First-principles data

orthorhombic KBaCo2O6 (Pmc21, No. 26); DFT-r2SCAN; E_form -1.5 eV per atom
monoclinic ThC7 (C2/m, No. 12); r²SCAN+rVV10; E_form -0.1 eV per atom